Calculated properties

K4AuCuP2 in C2/m by PBEsol -> incompressibility 26 GPa
Ba3Ca in P4/mmm, (110) surface, 16.9 Å film by PET-OMAD-S (machine-learned potential) -> surface energy γ 0.2 J m-2